DFT results

* 6H-SiC [P63mc], started as P63mc (form 2): PET-OMAD-S (machine-learned potential) energy relative to the R3m phase -0.63 meV/atom